We ran TASK on N-decorated O vacancy near the interface of amorphous Al2O3 on amorphous InGaZn4O7 (2.2 Å into the amorphous InGaZn4O7 from interface 1) (remark: one site in one model; one charge is only metastable; the glass itself may hold the carrier; the passivant doesn't stay bonded at the defect; includes a wider rearrangement of the stack; the same calculation in HSE06 missed its lab check) and found that its (+4/+3) charge transition level above the VBM of amorphous InGaZn4O7 is -0.37 eV.